LaPTe [Pnma] | SevenNet-l3i5 (machine-learned potential) | formation energy: -1.3 eV/atom
Ag5F3Br2 [C2/m] | r²SCAN | formation energy: -0.9 eV/atom
Al2SeSTe [Cc] | HSE06 | formation energy: -0.9 eV/atom
NaMgCuF6 [P312] | HSE06 | formation energy: -2.6 eV/atom
SnIn2Se3 [P21/m] | WC (remark: doubtful: it includes the strain energy of another functional's geometry) | formation energy: -0.4 eV/atom
PbSn3Cu2 [Pn-3m] | PET-OMat-S (machine-learned potential) | formation energy: 0.0 eV/atom
HgCd3S4 [Amm2] | WC | formation energy: -0.6 eV/atom
AlGa3InP4Sb [Pm] | r²SCAN | formation energy: -0.4 eV/atom
Pt3PdK4Rb2Cs2Te8 [P1] | PBEsol | formation energy: -0.8 eV/atom
AuY2 [Pnma] | HSE06 (remark: doubtful: it includes the strain energy of another functional's geometry) | formation energy: -0.7 eV/atom
IrRbPoO6 [P312] | PBEsol | formation energy: -1.0 eV/atom
V3TeSe [Cmcm] | LDA (remark: doubtful: it includes the strain energy of another functional's geometry) | formation energy: -0.4 eV/atom
YKSiSe4 [P21] | HSE06 | formation energy: -1.4 eV/atom
Sb4O7 [P-1] | MACE-MPA-0+D3(BJ) (machine-learned potential) | formation energy: -1.6 eV/atom
Na3Ba3As2Bi [P-62m] | PBEsol | formation energy: -0.8 eV/atom
FeIrPt6 [I4/mmm] | HSE06 (remark: doubtful: it includes the strain energy of another functional's geometry) | formation energy: -0.2 eV/atom
Hf4Ti2PdSb [Pm] | LDA | formation energy: -0.4 eV/atom
cubic antiperovskite SnSr3O | AM05 | formation energy: -1.6 eV/atom
RbKAu2S2 [Amm2] | HSE06 | formation energy: -0.8 eV/atom
CuPt [I41/amd] | r2SCAN+SOC | formation energy: -0.1 eV/atom
LaIrAuGa2 [P4/nmm] | HSE06 (remark: doubtful: it includes the strain energy of another functional's geometry) | formation energy: -0.8 eV/atom
ScHfAg [Pnma] | r2SCAN+SOC | formation energy: -0.1 eV/atom
Ag6Ga4Al2Se5S7 [P1] | SOGGA (remark: doubtful: it includes the strain energy of another functional's geometry) | formation energy: -0.5 eV/atom
Hg6CdSeS6 [Imm2] | HSE06 | formation energy: -0.3 eV/atom
CrWB [Pnma] | LDA (remark: doubtful: it includes the strain energy of another functional's geometry) | formation energy: -0.4 eV/atom
Ga2In4Sr3 [C2/m] | HSE06 (remark: doubtful: it includes the strain energy of another functional's geometry) | formation energy: -0.5 eV/atom
FeMn2As [F-43m] | PBEsol | formation energy: -0.1 eV/atom
Pt3IrB8 [Fmm2] | PET-OMAD-S (machine-learned potential) | formation energy: 0.1 eV/atom
Al4Ru6SiGe [C2/m] | PBEsol | formation energy: -0.6 eV/atom
Mo3TaSe8 [Pm] | rVV10 | formation energy: -0.6 eV/atom
SnNiLa3 [P63/mmc] | r²SCAN | formation energy: -0.5 eV/atom
Al5Ni2RhCo2 [Amm2] | PBEsol | formation energy: -0.7 eV/atom